Within r2SCAN+rVV10, magnesium arsenide (#206) is found to have a G of 31 GPa and a Young's modulus (Y) of 77 GPa. Pt₄La (#191) was studied in DFT (r2SCAN), where its G equals 44 GPa and its Young's modulus (Y) equals 121 GPa. Within DFT (r2SCAN), Cu₈Tb₃CsGe₈ (#123) is found to have a G of 34 GPa and a Young's modulus (Y) of 87 GPa. Cu₃IrH₆ (#229) was studied in r2SCAN+rVV10, where its magnetic moment per atom equals 0.00 Bohr magnetons per atom. Within DFT (r2SCAN), a (201)-oriented surface of V₁₁IrMg₆O₃₆ (#8) is found to have a surface energy per unit area of 0.66 J/m^2. Within HSE06 with spin-orbit coupling, BiLaOSe₂ (#129) is found to have a calculated electronic band gap of 0.48 eV. Within r2SCAN+rVV10, a (11-26)-oriented surface of silver bismuth sulfide (#166) is found to have a surface energy per unit area of 0.60 J/m^2. Within DFT (r2SCAN), Hf₅Te₃ (#193) is found to have a magnetic moment per atom of 0.00 Bohr magnetons per atom.